Simulation summary

MACE-MPA-0 (machine-learned potential) gives tetragonal HfBaO₂S (P4/mmm) a shear modulus (Hill average) of 55.55 GPa, a Young's modulus (Hill average) of 140.3 GPa, an elastic constant C11 of 219.4 GPa, an elastic constant C12 of 108.0 GPa, an elastic constant C13 of 37.59 GPa and an elastic constant C33 of 135.0 GPa.

PBE predicts that monoclinic AuInH₂O₄ (Pm) has a mean distance from the In site to its 7 nearest neighbours of 2.278 Å.

PET-OMat-S (machine-learned potential) predicts that cubic GaCd₃N (Pm-3m) has a shear modulus (Hill average) of 9.48 GPa, a Young's modulus (Hill average) of 27.12 GPa, an elastic constant C11 of 76.24 GPa, an elastic constant C12 of 57.99 GPa, an elastic constant C44 of 9.73 GPa and a Poisson's ratio (Hill average) of 0.429.

PBE gives rhombohedral ordered InP₀.₂₅As₀.₇₅ (R3m) a volume of 28.8 Å³/atom.

PBE gives tetragonal GaTlF₄ (I-4m2) a mean electron mass of 0.61 m_e.

PBE+U gives orthorhombic NiCrZnO₄ (Imma) a volume of 10.6 Å³/atom.

GW (G₀W₀@PBE) gives CaSe (Fm-3m) (on the lattice of CaS) a computed smallest direct gap of 4.522 eV. Measurements on unstrained CaSe (NaCl type, Fm-3m) find a smallest direct gap of 4.9 eV (single crystal, 2 K, direct gap at X point).

MACE-MPA-0 (machine-learned potential) predicts that monoclinic Y₂C₂N₄O (C2/c) (biaxially strained by -0.5% in the (001) plane) has a volume of 12.5 Å³/atom.

PBEsol gives tetragonal Hf₂PbSrO₆ (P4/mmm) a shear modulus (Hill average) of 95.36 GPa, a Young's modulus (Hill average) of 241.8 GPa, an elastic constant C11 of 353.3 GPa, an elastic constant C12 of 83.50 GPa and an elastic constant C13 of 82.94 GPa.

PBEsol predicts that Nb4CN2 (I4/mmm) (+1.5% biaxial strain in the (001) plane, other dimensions held) has a density of states within about 0.2 eV of the Fermi level of 0.481 states/eV per atom.

HSE06@PBE predicts that paraelectric CDP (biaxially strained by +1.5% in the (001) plane) has a computed smallest direct gap of 6.887 eV.

PBE+D3(BJ) gives rhombohedral As₂SeTe₂ (R3m) (remark: doubtful: the k-points may have missed a band edge, or a crossing of bands) a computed band gap of 0.16 eV. Experiment gives As2SeTe2 (amorphous) an optical gap of 0.89 eV (optical absorption edge).

RPBE gives Pt2GeSi (Pmn21) a density of states within about 0.2 eV of the Fermi level of 0.258 states/eV per atom.

PBEsol predicts that a 2D sheet of PbP has an electron affinity of 4.69 eV.

GLLB-SC predicts that Cs4TiSnCl12 (P4/mmm) has a mean electron mass of 4.66 m_e.

r2SCAN gives monoclinic Cd₃SSe₂ (Cm) (uniaxially strained by -0.5% along [001]) a volume of 27.7 Å³/atom.

PBEsol predicts that trigonal Zn₃S₂Se (P3m1) has a lowest optical phonon at the zone centre (negative if imaginary) of 57.04 cm⁻¹.

PET-OMat-S (machine-learned potential) predicts that tetragonal Ca₃Ba₂As₂O₂ (I4/mmm) has a lowest optical phonon at the zone centre (negative if imaginary) of 47.23 cm⁻¹.

PBEsol predicts that monoclinic tricobalt tetraselenide has a density of states at the Fermi level of 0.765 states/eV per atom, a spin polarisation near the Fermi level of -16.56 % and a largest spin moment on one atom of 0.186 μB.

MACE-MPA-0 (machine-learned potential) gives monoclinic SnSi₂O₆ (C2) (uniaxially strained by -1% along [001]) a volume of 14.8 Å³/atom.

SevenNet-0+D3(BJ) (machine-learned potential) predicts that rhombohedral ordered In₀.₅Ga₀.₅Se₀.₅Te₀.₅ (R3m) (biaxially strained by -3% in the (0001) plane) (remark: without LO-TO splitting) has a top optical phonon of 257 cm-1.

HSE06 gives orthorhombic AlY₂LaO₆ (Pmn2₁) (with the lattice vectors of LaLu₂AlO₆) a computed smallest direct gap of 5.609 eV.

PBE predicts that ReMoO6 (P6/mmm) has an energy of formation of -1.75 eV/atom.

r2SCAN gives tetragonal SnNbCa₂O₆ (I4/m) (pressure: 7.5 GPa) a lattice constant a of 5.504 Å, a lattice constant c of 8.026 Å, a density of 5.296 g/cm³, a mean distance to the nearest neighbour of 2.091 Å, a shortest distance from Nb to its first shell of neighbours of 1.973 Å and a longest distance from Nb to its first shell of neighbours of 2.028 Å.

rev-vdW-DF2 gives Pb3Si3C4Ge2 (P3m1) (-1% uniaxial strain along [1-100]) a density of states within about 0.4 eV of the Fermi level of 0.185 states/eV per atom, an energy relative to the unstrained cell of 0.644 meV/atom and a uniaxial stress, positive in tension of -1.280 GPa.

HSE06@PBE predicts that tetragonal yttrium oxychloride (biaxially strained by +3% in the (110) plane) has a computed band gap of 6.50 eV.

PBEsol gives monoclinic Zn₄Mg₃O₇ (Cm) (52% unlike-species pairs, Cm ordering) an energy of formation of -2.00 eV/atom.

HSE06 predicts that a 2D sheet of Ga₂Se₂Te (remark: doubtful: this k-mesh is coarse for a metal) has a work function of 5.01 eV.

PBE+U gives V3CrO4F4 (Ama2) a net moment of 0.75 μB/atom.

SCAN predicts that tetragonal Ni₂PdPt (I4/mmm) (with the lattice vectors of CoPdNi₂) has a density of states within about 0.2 eV of the Fermi level of 1.033 states/eV per atom, a mean Fermi velocity of 3.453 10⁵ m/s, a spin polarisation near the Fermi level of -65.38 % and a largest spin moment on one atom of 0.890 μB.

r2SCAN+rVV10 gives rhombohedral GeSc₂Se₂Te₂ (R-3m) (pressure: 4 GPa) a density of states within about 0.2 eV of the Fermi level of 0.640 states/eV per atom.

PBEsol gives monoclinic Al₆As₂PSb₃ (Cm) (+1.5% shear deformation between [100] and [010]) a hole mass (harmonic mean over directions) of 0.209 m_e, an energy relative to the unstrained cell of 0.657 meV/atom and a shear stress of 0.548 GPa.